Calculated properties

bare Ru(0001) versus methylated amorphous SiO2 (a model of SiOCH), with 2.8 Si-CH3 and 1.4 OH per nm², initial uptake of tricarbonyl(trimethylenemethane)ruthenium after the inhibitor trimethylamine (100 Pa; a full layer wherever it stays), precursor at 10 Pa / transition-state theory on optB88-vdW//r²SCAN+rVV10 (no better than guessing on published processes) (remark: r2SCAN+rVV10 missed its lab check on sticking probabilities; first steps on ideal surfaces, not a film's selectivity; one patch of a glass that a learned potential made; the limits are for a further step that takes 1 s or no time; the slab may have a lower form; this approach missed its lab check on selectivity; uptake on Ru(0001) is rough; uptake on SiOCH may be too low) / lower bound on the base-10 logarithm of the uptake rate on Ru(0001) relative to SiOCH at 250 °C: -4.2 / lower bound on the base-10 logarithm of the uptake rate on Ru(0001) relative to SiOCH at 350 °C: -3.5 / upper bound on log10 of the uptake-rate ratio, Ru(0001) to SiOCH, at 250 °C: -2.5 / upper bound on log10 of the uptake-rate ratio, Ru(0001) to SiOCH, at 350 °C: 0.0